Simulation summary

PBEsol gives neutral Vac(As) (4-fold site) in tetragonal Zn4RbAs3 (space group P4/mmm) (supercell of 32 atoms) (remark: doubtful: the moment doesn't fit the electron count, so bands are partly filled on this k-mesh) a M_tot per cell of 0.683 μB and a largest single-site spin moment (m_max) of 0.041 μB.
PBE gives neutral Vac(P) in tetragonal AlGaP2 (space group P-4m2) (supercell of 32 atoms) (remark: doubtful) a M_tot per cell of 0.475 μB and a largest single-site spin moment (m_max) of 0.042 μB.